Computed values

crystal & case & functional & remark & result \\
\hline
RhCl(CO)$_{2}$* dissociation into RhCl(CO)* and CO* on B-precovered Rh(211) (10.3 B/nm²) & in-plane cell area 1.07 nm² & harmonic transition-state theory on r2SCAN+rVV10//rev-vdW-DF2 & the same calculation in rev-vdW-DF2 missed its lab check on clean surfaces' barriers; it may split as it lands; the slab's lower magnetic state isn't used; may be too fast, as any rise to the separated fragments isn't counted & log10 k$_{fwd}$ (s⁻¹) at 200 °C 11.0; log10 k$_{fwd}$ (s⁻¹) at 300 °C 11.4; log10 k$_{fwd}$ (s⁻¹) at 400 °C 11.6 \\
reaction MoCp2Cl2* → MoCp2Cl* + Cl* on Mo(110) & - & harmonic transition-state theory on optB88-vdW//rev-vdW-DF2 & the same calculation in rev-vdW-DF2 missed its lab check on barriers; it probably has a faster way to split; further bonds break past the saddle & log10 k$_{fwd}$ (s⁻¹) at 200 °C 9.6; log10 k$_{fwd}$ (s⁻¹) at 300 °C 10.2; log10 k$_{fwd}$ (s⁻¹) at 400 °C 10.5; common logarithm of the reaction probability per molecule striking the surface from the gas at 300 °C 0.0 \\
the reaction CHC* → CH* + C* on Ir(100) & - & harmonic transition-state theory on rev-vdW-DF2 & this method missed its lab check on barriers & log10 k$_{fwd}$ (s⁻¹) at 200 °C -0.8; log10 k$_{fwd}$ (s⁻¹) at 300 °C 1.6; log10 k$_{fwd}$ (s⁻¹) at 400 °C 3.3; log10 of the site-normalized backward rate constant in s⁻¹ at unit coverages, 300 °C -4.0 \\
reaction Ru(cymene)(tmm)* + O* → Ru(cyclo[C(CH(CH3)2)CHCHC(CH2)CHCH])(tmm)* + OH* on Ru(0001) precovered with 7.5 O per nm² & 1.59 nm² cell, cymene: p-cymene, tmm: trimethylenemethane & harmonic transition-state theory on r2SCAN+rVV10//rev-vdW-DF2 & the same calculation in rev-vdW-DF2 missed its lab check on clean surfaces' barriers; may be too fast, as any rise to the separated fragments isn't counted & 200 °C forward rate constant per site at unit coverages, log10(k/s⁻¹) -2.9; 300 °C forward rate constant per site at unit coverages, log10(k/s⁻¹) -0.4; 400 °C forward rate constant per site at unit coverages, log10(k/s⁻¹) 1.4 \\
reaction HfCp2Cl* → HfCp2* + Cl* on Si-terminated HfSi(210) (axes b < c < a) & - & harmonic transition-state theory on RPBE//rev-vdW-DF2 & - & log10 k$_{fwd}$ (s⁻¹) at 200 °C 8.2; log10 k$_{fwd}$ (s⁻¹) at 300 °C 9.2; log10 k$_{fwd}$ (s⁻¹) at 400 °C 9.9; log10 of the site-normalized backward rate constant in s⁻¹ at unit coverages, 300 °C 13.1 \\
the reaction CH3CH2CH3* → CH3CHCH3* + H* on Al-terminated NiAl(100) & - & harmonic transition-state theory on RPBE//rev-vdW-DF2 & the reactant is unbound in this method, so this means little & log10 k$_{fwd}$ (s⁻¹) at 200 °C 0.6; log10 k$_{fwd}$ (s⁻¹) at 300 °C 2.5; log10 k$_{fwd}$ (s⁻¹) at 400 °C 3.9 \\
AlF$_{3}$* dissociation to AlF$_{2}$* + F* on the RuAl(110) surface exposing both Al and Ru & - & harmonic transition-state theory on r2SCAN+rVV10//rev-vdW-DF2 & the same calculation in rev-vdW-DF2 missed its lab check on barriers; the slab's lower magnetic state isn't used & log10 k$_{fwd}$ (s⁻¹) at 200 °C 5.8; log10 k$_{fwd}$ (s⁻¹) at 300 °C 7.1; log10 k$_{fwd}$ (s⁻¹) at 400 °C 8.0; log10 of the site-normalized backward rate constant in s⁻¹ at unit coverages, 300 °C 11.2; common logarithm of the reaction probability per molecule striking the surface from the gas at 300 °C 0.0 \\
Hf(NH$_{2}$)I* dissociation to Hf(NH$_{2}$)* + I* on the HfN(100) surface exposing both Hf and N & - & harmonic transition-state theory on optB88-vdW//rev-vdW-DF2 & the same calculation in rev-vdW-DF2 missed its lab check on barriers; close to its periodic image, so may depend on the cell's size; no saddle was found on the path & log10 k$_{fwd}$ (s⁻¹) at 200 °C 4.2; log10 k$_{fwd}$ (s⁻¹) at 300 °C 5.9; log10 k$_{fwd}$ (s⁻¹) at 400 °C 7.1; log10 of the site-normalized backward rate constant in s⁻¹ at unit coverages, 300 °C 13.1 \\
reaction AlH(N(CH3)3)* → AlH* + N(CH3)3* on Al/Cu-terminated η2-CuAl(001) (axes b < c < a) & - & harmonic transition-state theory on RPBE//rev-vdW-DF2 & - & log10 k$_{fwd}$ (s⁻¹) at 200 °C 7.3; log10 k$_{fwd}$ (s⁻¹) at 300 °C 8.4; log10 k$_{fwd}$ (s⁻¹) at 400 °C 9.1; log10 of the site-normalized backward rate constant in s⁻¹ at unit coverages, 300 °C 9.0 \\
the reaction WOF4* → WOF3* + F* on Si-terminated tetragonal WSi2(112) precovered with 3.2 N(CH3)2 per nm² & 1.24 nm² cell & harmonic transition-state theory on rev-vdW-DF2 & this method missed its lab check on clean surfaces' barriers; DFT didn't follow the whole path; may be too fast, as any rise to the separated fragments isn't counted & log10 k$_{fwd}$ (s⁻¹) at 200 °C 6.2; log10 k$_{fwd}$ (s⁻¹) at 300 °C 7.2; log10 k$_{fwd}$ (s⁻¹) at 400 °C 7.9 \\
CH$_{3}$CH$_{2}$CH$_{2}$CH$_{2}$* dissociation to CH$_{3}$CH$_{2}$CH$_{2}$CH* + H* on the CoSi$_{2}$(110) surface exposing both Co and Si & - & harmonic transition-state theory on RPBE//rev-vdW-DF2 & the barrier may be too low, as DFT didn't follow the whole path & log10 k$_{fwd}$ (s⁻¹) at 200 °C 7.1; log10 k$_{fwd}$ (s⁻¹) at 300 °C 8.2; log10 k$_{fwd}$ (s⁻¹) at 400 °C 8.9; log10 of the site-normalized backward rate constant in s⁻¹ at unit coverages, 300 °C 8.8 \\
reaction Si3H8* → SiH3SiH2* + SiH3* on Si-terminated tetragonal MoSi2(112) precovered with 3.6 (Cp) per nm² & in-plane cell area 1.65 nm² & harmonic transition-state theory on rev-vdW-DF2 & this method missed its lab check on clean surfaces' barriers; the barrier may be too high, as the path starts above the reactants' lowest state; the layer rearranges into a higher form than its reference, and a lower one may exist; the search may have missed a lower arrangement of the layer & log10 k$_{fwd}$ (s⁻¹) at 200 °C -6.0; log10 k$_{fwd}$ (s⁻¹) at 300 °C -3.0; log10 k$_{fwd}$ (s⁻¹) at 400 °C -0.9; log₁₀ of the reaction probability per gas-surface collision at 300 °C, without blocking by the layer -16.7 \\
TiBr$_{4}$* dissociation to TiBr$_{3}$* + Br* over H-precovered (17.6 nm⁻²), Si-terminated C54-TiSi$_{2}$(111) & in-plane cell area 1.36 nm² & harmonic transition-state theory on optB88-vdW//rev-vdW-DF2 & the same calculation in rev-vdW-DF2 missed its lab check on clean surfaces' barriers; the surface itself rearranges; an adsorbed state may be short-lived; the layer has a lower arrangement that the search missed; the search may have missed a lower arrangement of the layer; may include a further rebuilding of the surface; may be too fast, as any rise to the separated fragments isn't counted & log10 k$_{fwd}$ (s⁻¹) at 200 °C 3.4; log10 k$_{fwd}$ (s⁻¹) at 300 °C 5.0; log10 k$_{fwd}$ (s⁻¹) at 400 °C 6.1 \\
reaction Si2Cl6* → 2 SiCl3* on Ni/Si-terminated NiSi(111) precovered with 1.9 (EtCp) per nm² & in-plane cell area 1.54 nm² & harmonic transition-state theory on RPBE//rev-vdW-DF2 & a lower path, on which other bonds change too, may exist; no saddle, and the path may rise further; may be too fast, as any rise to the separated fragments isn't counted; the reactant is unbound in this method, so this means little & log10 k$_{fwd}$ (s⁻¹) at 200 °C -8.2; log10 k$_{fwd}$ (s⁻¹) at 300 °C -4.3; log10 k$_{fwd}$ (s⁻¹) at 400 °C -1.5 \\
the reaction AlH2(acac)* → AlH2* + acac* on Pt(111) & acac: acetylacetonate & harmonic transition-state theory on r2SCAN+rVV10//rev-vdW-DF2 & the same calculation in rev-vdW-DF2 missed its lab check on barriers; the path may rise further; only an estimate, as no saddle converged; further bonds break past the saddle & log10 k$_{fwd}$ (s⁻¹) at 200 °C 11.8; log10 k$_{fwd}$ (s⁻¹) at 300 °C 11.9; log10 k$_{fwd}$ (s⁻¹) at 400 °C 12.0; common logarithm of the reaction probability per molecule striking the surface from the gas at 300 °C -1.4 \\
decomposition of adsorbed CH$_{3}$O to adsorbed HCHO and adsorbed H on the nitrogen-terminated (10$\bar{1}$1) face of ε-TaN & - & harmonic transition-state theory on optB88-vdW//rev-vdW-DF2 & the same calculation in rev-vdW-DF2 missed its lab check on barriers & log10 k$_{fwd}$ (s⁻¹) at 200 °C 0.8; log10 k$_{fwd}$ (s⁻¹) at 300 °C 2.8; log10 k$_{fwd}$ (s⁻¹) at 400 °C 4.3; log10 of the site-normalized backward rate constant in s⁻¹ at unit coverages, 300 °C -2.8 \\